First-principles data

otherwise H-saturated Si(110) surface, band of the antisymmetric deformation of CH3 bonded to Ge (2 modes per cell) at the reacting site before the step CH3* + H* → CH4(g) (at two bonded surface atoms (Ge-CH3 and Ge-H)), cell covering 1.3 square nanometres
functional: r2SCAN+rVV10
remark: not checked against measurements
per-cell infrared absorption intensity for light polarized normal to the surface: 3.2 km/mol

slab of orthorhombic Hf0.5Zr0.5O2 between the (001) faces of two tungsten electrodes, with a further 6.0 O atoms per square nanometre, O atom (bonded to 1 W at 1.94 Å and 2 Zr at 2.13 to 2.18 Å; 3.2 Å from the defect's centre; 2.0 Å into the orthorhombic Hf0.5Zr0.5O2 from the electrode's outer plane that the polarization points towards) at interstitial N (in the electrode's outer plane that the polarization points towards) in a stack
functional: PBEsol ΔSCF on r2SCAN geometries
remark: atoms' shifts narrowly missed their lab check; one small model of the interface; the stack has a lower, rebuilt form; atoms move off their sites; the shift's zero is unsure by a few tenths of an eV
oxygen 1s binding-energy shift relative to the mean line of defect-free orthorhombic Hf0.5Zr0.5O2 atoms 3 to 5.5 Å from the metal: 0.12 eV
initial-state part of the O 1s shift (relative to the mean line 3 to 5.5 Å from the metal in the orthorhombic Hf0.5Zr0.5O2 without the defect): 0.67 eV
final-state (screening) part of the O 1s shift (relative to the mean line 3 to 5.5 Å from the metal in the orthorhombic Hf0.5Zr0.5O2 without the defect): -0.55 eV

amorphous indium gallium zinc oxide with an atomic ratio of In:Ga:Zn = 4:2:3, O atom (bonded to 1 In and 2 Zn; to 1 In, 1 Ga and 2 Zn without the defect; 2.81 Å from the defect) at an O vacancy holding one H (charge -1; as H on metal; the missing O was bonded to 1 In, 1 Ga and 1 Zn; nearest metals Ga at 1.8 Å, Zn at 2.5 Å, In at 2.6 Å, Zn at 3.0 Å and In at 3.5 Å)
functional: LAK on r2SCAN geometries
remark: such values missed their lab check; a learned potential made the glass; it may ionize in a larger cell; metals trap two of the electrons, and in HSE06 such forms are almost never as stable as charge +1
¹⁷O quadrupole coupling C_Q (eQV_zz/h): 3.54 MHz

Mo(N(CH3)2)4/Mo(321) with 5.4 nm⁻² of preadsorbed Si, 1.67 nm² of surface per periodic cell
functional: RPBE//rev-vdW-DF2
remark: the same calculation in rev-vdW-DF2 missed its lab check on clean surfaces
adsorbate binding energy (negative = attractive): 0.28 eV

zinc-blende GaP (F-43m), Si on P's site, charge 0, spin 1/2, about Cs symmetry, nucleus: P with 4 Ga at 2.35 to 2.38 Å, 3.84 Å from the atom with the most spin
functional: PBEsol on HSE06 geometries
remark: probably depends on the cell's size; sensitive to the k-mesh; the isotropic part lacks core polarization; in a test radical the isotropic part was over 25% off the all-electron value
isotropic ³¹P hyperfine coupling constant: 8.68 MHz
b(³¹P) (A∥ = a + 2b): 9.48 MHz

4H-SiC(000-1), with one H on each top C atom, etch step (*Si)2CH2 + H(g) → (*Si)CH3 + *Si• (H• breaking the C-Si back bond, from the C side; once the site has reacted with 1 H2), 0.98 nm² cell
functional: r2SCAN+rVV10
remark: on the hexagonally stacked one of this polytype's two terraces
zero-point energy correction to the barrier relative to the adsorbed reactant: 0.04 eV
zero-point energy correction to the TS energy with respect to the isolated reactants: 0.06 eV
zero-point energy term in the adsorption energy of the pre-reaction complex: 0.02 eV
ΔE_ZPE for forming the product from the separated reactants: 0.24 eV

cubic Ge (germanium) (No. 227), Co interstitial at an extrinsic (111) SF, charge state +1
functional: HSE06 on r2SCAN geometries
remark: not checked against measurements
E_seg at the lowest-energy site in or beside the fault (negative means bound): -0.040 eV

decomposition of chemisorbed or physisorbed HCN to surface-bound CH and N on Al/Ru-terminated RuAl(110)
functional: harmonic transition-state theory on r2SCAN+rVV10//rev-vdW-DF2
remark: the same calculation in rev-vdW-DF2 missed its lab check on barriers; the slab's lower magnetic state isn't used
base-10 logarithm of the forward reaction rate constant in s⁻¹ at 200 °C: -2.1
base-10 logarithm of the forward reaction rate constant in s⁻¹ at 300 °C: 0.5
base-10 logarithm of the forward reaction rate constant in s⁻¹ at 400 °C: 2.4
log10 of the reverse rate coefficient in s⁻¹ per surface site at 300 °C, for unit coverages of the reacting species: -4.5
base-10 logarithm of the reactive sticking coefficient at 300 °C: 0.0

hydroxylated α-Al2O3(0001) surface with 15.3 bridging OH groups per nm², C atom (in C2H6AlO; bonded to 3 H and O) of the adsorbed product of the step O-AlMe2* + H2O2 → O-AlMe(OMe)* + H2O (earlier: AlMe3 monomer binds at O-H and loses Me as CH4), at a coverage of 0.73/nm²
functional: r2SCAN ΔSCF on r2SCAN+rVV10 geometries
remark: its lab check passed, but had no case like this; the product may have lower forms
BE(C 1s) relative to E_vac of the surface prior to adsorption (single-line experimental calibration): 290.49 eV

AlF2I/NiAl(100) (Al-terminated)
functional: detailed balance with unit sticking on optB88-vdW//rev-vdW-DF2
remark: the same calculation in rev-vdW-DF2 missed its lab check on binding energies
log10(k_des/s⁻¹) at 200 °C: -13.8
log10(k_des/s⁻¹) at 300 °C: -8.5
log10(k_des/s⁻¹) at 400 °C: -4.7

beta-silicon nitride (No. 176), vacancy–Hf complex (V_N–Hf_Si), N site, CN = 3 (Si), d_avg = 1.73 Å, M = 1 μB (q = +2), 0 μB (q = +1)
functional: HISS
remark: one charge is never the lowest (negative U); this method missed its lab check
trap level Et − Ev (+1/+2): 0.68 eV
trap depth Ec − Et (+1/+2): 5.95 eV

cubic BN (F-43m) with C on 1.56% of the B sites (1.3×10²¹ cm⁻³), periodic array of neutral dopants, at the undoped r2SCAN lattice, site symmetry 3m, no spin-orbit coupling
functional: DFT (r2SCAN)
remark: not checked against measurements
theoretical average majority-spin in-gap impurity band energy relative to the VBM: 3.38 eV
theoretical in-gap impurity band minimum above the VBM (majority spin): 3.18 eV
theoretical majority-spin in-gap impurity band maximum above the valence band edge: 3.46 eV
proportion of majority-spin in-gap impurity band states occupied by electrons: 100 %
in-gap IB weight on C (majority spin, ↑): 45 %
contribution from the neighbours of C to the impurity band in the band gap (majority spin): 33 %

interstitially incorporated K in amorphous Cu50Ta50, seeded in the largest open-volume sites and relaxed, site-averaged
functional: DFT (r2SCAN)
remark: a learned potential made the glass
QTAIM charge of K at the equilibrium position: 0.57 e
QTAIM atomic volume of K at the equilibrium position: 14.1 Å³
local magnetic moment of K in the relaxed position: 0 Bohr magnetons
distance from K to its nearest neighbor at rest: 2.61 Å

zinc-blende ZnS, Au on the Zn site
functional: DFT (r2SCAN)
distance between Au and its nearest neighbor S in the +1 charge state: 2.40 Å
magnitude of the Au displacement from its lattice site for defect charge +1: 0.18 Å
distance between Au and its nearest neighbor S in the 0 charge state: 2.44 Å
magnitude of the Au displacement from its lattice site for defect charge 0: 0.09 Å
distance between Au and its nearest neighbor S in the -1 charge state: 2.38 Å
magnitude of the Au displacement from its lattice site for defect charge -1: 0.41 Å

bilayer of H-MoSTe (S-Mo-Te from the bottom) on H-MoSTe (Te-Mo-S from the bottom) sliding from AbA BcB to AbA CaC stacking, atomic planes listed from the bottom, A/B/C for anions and a/b/c for cations
functional: rev-vdW-DF2
remark: the same calculation in r2SCAN+rVV10 missed its lab check; sensitive to the choice of valence shells
domain wall width w_shear (FK model): 3.56 nm

amorphous indium gallium zinc oxide with an atomic ratio of In:Ga:Zn = 1:3:6, Ga atom (bonded to 4 O at 1.81 to 1.83 Å), melt-quench model no. 8, without defects
functional: LAK on r2SCAN geometries
remark: such values missed their lab check; a learned potential made the glass
C_Q(⁷¹Ga): -5.0 MHz

amorphous ternary oxide containing indium and zinc in a mole ratio of 1 to 3, Zn atom (with a share of the trapped electrons; neighbours O at 1.97, 2.00 and 2.09 Å; nearest metal Zn at 2.57 Å; 1.78 Å from the defect) at an O vacancy (charge 0; the missing O was bonded to 1 In and 3 Zn; nearest metals Zn at 1.6 Å, Zn at 1.8 Å, Zn at 1.8 Å, In at 2.6 Å and Zn at 3.1 Å)
functional: LAK on r2SCAN geometries
remark: such values missed their lab check; a learned potential made the glass
C_Q(⁶⁷Zn): 13.7 MHz
EFG tensor asymmetry: 0.27

perovskite cell of 8 SrTiO3 units with co-substitution of 6 Sr by Ca and 6 Ti by Zr, one SQS realization, zero-stress geometry, s.g. P1
functional: r2SCAN+rVV10
remark: not checked against measurements
O-projected weight of the valence band edge: 0.96
CBM Ti fraction: 0.74
CBM Zr fraction: 0.14
CBM O fraction: 0.10

amorphous indium gallium zinc oxide with an atomic ratio of In:Ga:Zn = 2:1:3, Zn atom (bonded to 4 O; 3.10 Å from the defect) at an O vacancy (charge 0; the missing O was bonded to 2 In and 2 Zn; nearest metals In at 1.3 Å, Zn at 2.1 Å, In at 2.4 Å, Zn at 3.1 Å and Zn at 3.1 Å)
functional: LAK on r2SCAN geometries
remark: such values missed their lab check; a learned potential made the glass
C_Q(⁶⁷Zn): 15.9 MHz

HfO2 (amorphous, 6.7 surface F per nm²), C atom (bonded to O and 2 C; one of 2 alike) of intact adsorbed acetylacetone (enol), at a coverage of 0.84/nm²
functional: HSE06 ΔSCF on r2SCAN+rVV10 geometries
remark: its lab check passed, but had no case like this; one small patch, and a learned potential made the glass; the surface is metastable, as it has a lower form; less sure, as electrons probably drifted into a level that the hole pulls down
BE(C 1s) relative to E_vac of the surface prior to adsorption (single-line experimental calibration): 293.82 eV

tetragonal P42/nmc Hf0.75Zr0.25O2 with Ti substituting 3.12% of the cations, cell and ions relaxed to zero stress, single Hf23Zr8TiO64 SQS cell
functional: HSE06 on r2SCAN+rVV10 geometries
remark: not checked against measurements
theoretical E_gap (counting any defect levels): 5.23 eV

amorphous indium gallium zinc oxide with an atomic ratio of In:Ga:Zn = 3:1:2, O atom (neighbours In at 2.04 Å (which has 6 O), In at 2.08 Å (6 O), In at 2.19 Å (6 O)), defect-free, melt-quenched sample 7, broadened by 1 eV, energy scale aligned to the experimental peak of ZnO
functional: r2SCAN with a full core hole
remark: not checked against measurements; a learned potential made the glass
O K-edge XANES peak height (absolute cross section, peak 1 of 2): 1.16 Mb
σ_abs at O K-edge peak 2 of 2: 0.78 Mb

cubic TiC (titanium carbide) (No. 225), La diffusing by the vacancy mechanism, occupying the Ti lattice site, associated with a missing Ti atom
functional: DFT (r2SCAN)
remark: not checked against measurements; a lower path may be missing; activation energies built on it missed their lab check
migration barrier in all three dimensions: 5.16 eV

one O atom on free-standing graphene with a divacancy whose 4 rim atoms are replaced by O
functional: rev-vdW-DF2 on r2SCAN+rVV10 geometries
remark: r2SCAN+rVV10 missed the one such barrier measured; bonds of the sheet break open; a lower site may be missing; only between two bound sites, not for getting free; changing places with one of the sheet's atoms may be far easier; changing places with one of the sheet's atoms is probably far easier; partly strain, at r2SCAN+rVV10's lattice constant
permeation barrier across the sheet relative to the landing site: 1.47 eV